europium silver phosphide (EuAgP) (space group #194), bismuth incorporated on the phosphorus sublattice (Bi(P)), 1 in 8 / HSE06 / N(E) within ~0.4 eV of EF: 0.038 states/eV per atom / spin polarisation near the Fermi level: 86.55 % / total magnetic moment per cell: 56 μ_B / largest single-site spin moment (m_max): 6.954 μ_B
Nb-Rh compound NbRh5, thin (100)-oriented layer, about 8 Å thick / PBEsol+DMFT / maximum long-time d-shell magnetic moment in the paramagnetic phase: 0.225 μ_B / largest instantaneous d-electron local moment: 1.714 μ_B / quasiparticle mass renormalization: 1.240
rubidium potassium molybdenum selenide (Rb5KMo2Se8) (space group #111) / PBEsol / largest single-site spin moment (m_max): 0.645 μ_B
Zn2HfSiO6 (space group #146) / MACE-MPA-0 (machine-learned potential) (remark: doubtful) / ΔH_mix relative to ZnHfO3 (R3c) and ZnSiO3 (R3c): -13.40 meV/atom
ordered In0.8Ga0.2As (100) (space group #82), 4.7 Å film / PBEsol+D3 / computed E_gap: 0.00 eV; vs experimental value: In0.8Ga0.2As (alloy, F-43m): band gap 0.51 eV (film, 300 K, direct; epitaxial single crystal on (100) GaAs, n = 1e17-1e18 cm-3, electroreflectance)
Ru2Co3, (100) film, about 11 Å thick ({211} on the underlying cubic axes), with Ag for the outermost Ru / r2SCAN / N(E) within ~0.2 eV of EF: 1.023 states/eV per atom / spin polarisation near the Fermi level: -26.89 % / largest single-site spin moment (m_max): 1.984 μ_B
Ti-Co-Ni-Pd compound Ti6CoNi2Pd3 (space group #65) / PBEsol (remark: doubtful: the cell and its end members may not have kept one structure) / ΔH_mix relative to Ti2CoPd (P4/mmm) and Ti2NiPd (P4/mmm): 2.559 meV/atom
Ba-Pt-In compound BaPt4In6 (space group #187), neutral missing indium atom (v(In)) (12-fold site), 33-atom cell, from the pure elements / PET-MAD-S 1.6 (machine-learned potential) / formation enthalpy: 1.70 eV